Simulation summary

1. aqueous cleavage of the Si-Br bond of Si(SiH3)3-Br (a cluster model of silicon after a halogen's etch) by water (helped by NH4⁺), microsolvated by 3 extra waters, 1 mol/L etchant, associative route: PBE0-D3(BJ)/SMD//B3LYP-D4 (remark: this method missed its lab check; the change with temperature is unreliable) log10 of the Eyring rate per bond in s⁻¹ (80 °C, 1 mol/L of etchant) 5.5
2. Ge–Si hydrolysis (cluster: Ge(OH)3-SiH3, model for: SiGe, reagent and solvent: water), model with 3 extra explicit waters, reacting associatively in pure water: LC-ωPBE-D3(BJ)/SMD//B3LYP-D4 (remark: this method missed its lab check; the change with temperature is unreliable; ωB97M-V's barriers for Ge and SiGe are far above those from measured etch rates) log10 of the Eyring rate per bond in s⁻¹ (80 °C, in pure water) -15.4, log10 of the Eyring rate per bond in s⁻¹ (160 °C, in pure water) -11.8
3. Ga–As bond cleavage in Ga(OH)2(H2O)-AsH2 (a cluster model of GaAs) by H3PO4 in aqueous solution, pathway with the entering group first bound to the metal, at 1 M etchant with 3 more explicit waters: ωB97M-V/C-PCM//B3LYP-D4 (remark: this method missed its lab check; the change with temperature is unreliable; the metal has fewer neighbors than in many solids, so may react far more easily than its film; the metal may hold too few waters; ωB97M-V's barriers on metals are below measured ones) log10 of the Eyring rate per bond in s⁻¹ (80 °C, 1 mol/L of etchant) 0.7, log10 of the Eyring rate per bond in s⁻¹ (160 °C, 1 mol/L of etchant) 2.9
4. the aqueous cleavage of the Al-N bond of Al(OH)2(H2O)-NHAl(OH)2(H2O) (a cluster model of AlN) by HCl, 3 further explicit waters, etchant at 1 mol/L, its parts already together, a path on which the metal first binds the new group: r2SCAN-D4/SMD//B3LYP-D4 (remark: this method missed its lab check; the change with temperature is unreliable; the metal has fewer neighbors than in many solids, so may react far more easily than its film; the metal may hold too few waters; ωB97M-V's barriers on metals are below measured ones; forms with a further bridge, which can be much lower, were left out) log10 of the Eyring rate per bond in s⁻¹ (80 °C, 1 mol/L of preassociated etchant) 4.7
5. the aqueous cleavage of the Sb-O bond of Sb(OH)2-OSb(OH)2 (a cluster model of the native oxide of a III-V compound of Sb) by H3PO4, 3 further explicit waters, etchant at 1 mol/L, associative path: r2SCAN-D4/SMD//B3LYP-D4 (remark: this method missed its lab check; the change with temperature is unreliable) log10 of the Eyring rate per bond in s⁻¹ (80 °C, 1 mol/L of etchant) 9.5, log10 of the Eyring rate per bond in s⁻¹ (160 °C, 1 mol/L of etchant) 7.9
6. the aqueous cleavage of the Si-Sn bond of SiF3-SnH3 (a cluster model of SiGeSn) by water, 3 further explicit waters, in pure water, associative path: DLPNO-CCSD(T)/CBS//B3LYP-D4 plus ωB97M-V/SMD solvation (remark: this method missed its lab check; the change with temperature is unreliable) log10 of the Eyring rate per bond in s⁻¹ (80 °C, in pure water) 1.8, log10 of the Eyring rate per bond in s⁻¹ (160 °C, in pure water) 2.2
7. the aqueous cleavage of the Si-O bond of Si(CH(CH3)2)(OH)2-OSiH3 (a cluster model of a low-k film or a silane's monolayer) by HF2⁻, 3 further explicit waters, etchant at 1 mol/L, associative path: r2SCAN-D4/SMD//B3LYP-D4 (remark: this method missed its lab check; the change with temperature is unreliable) log10 of the Eyring rate per bond in s⁻¹ (80 °C, 1 mol/L of etchant) 3.0
8. aqueous reaction of [B(OH)F2-F]⁻ with H2O, aided by HF, that breaks the B–F bond, dissociative route in 1 M etchant with 3 extra explicit solvent waters: ωB97M-V/C-PCM//B3LYP-D4 (remark: this method missed its lab check; the change with temperature is unreliable; rough, as its top isn't a saddle) log10 of the Eyring rate per bond in s⁻¹ (80 °C, 1 mol/L of etchant) -0.7
9. Hf–O bond cleavage in Hf(OH)3-OHf(OH)3 (a cluster model of HfO2) by aqueous NH2OH attacking through its O atom, pathway with the entering group first bound to the metal, at 1 M etchant with 3 more explicit waters: PBE0-D3(BJ)/SMD//B3LYP-D4 (remark: this method missed its lab check; the change with temperature is unreliable; the metal has fewer neighbors than in many solids, so may react far more easily than its film; the metal may hold too few waters; ωB97M-V's barriers on metals are below measured ones; forms with a further bridge, which can be much lower, were left out) log10 of the Eyring rate per bond in s⁻¹ (80 °C, 1 mol/L of etchant) 4.0
10. attack of aqueous HF on Si(SiH3)F2–H (molecular model of Si) with Si–H bond rupture, microsolvated by 3 extra waters, 1 mol/L etchant, associative route: r2SCAN-D4/SMD//B3LYP-D4 (remark: this method missed its lab check; the change with temperature is unreliable) log10 of the Eyring rate per bond in s⁻¹ (80 °C, 1 mol/L of etchant) 7.1
11. reaction in water of the HF2⁻ anion with the silicon nitride model compound SiF3-NHSi(OH)3 to break the Si–N bond, microsolvated by 3 extra waters, 1 mol/L etchant, associative route: ωB97M-V/C-PCM//B3LYP-D4 (remark: this method missed its lab check; the change with temperature is unreliable; ωB97M-V's Si-N barriers are far below those from measured etch rates) log10 of the Eyring rate per bond in s⁻¹ (80 °C, 1 mol/L of etchant) 8.3
12. aqueous Si–N bond hydrolysis in the silicon nitride model cluster Si(NH2)3-NH2 with assistance from H2PO4⁻, microsolvated by 3 extra waters, 1 mol/L etchant, associative route: ωB97M-V/C-PCM//B3LYP-D4 (remark: this method missed its lab check; the change with temperature is unreliable; ωB97M-V's Si-N barriers are far below those from measured etch rates) log10 of the Eyring rate per bond in s⁻¹ (80 °C, 1 mol/L of etchant) 3.0, log10 of the Eyring rate per bond in s⁻¹ (160 °C, 1 mol/L of etchant) 4.8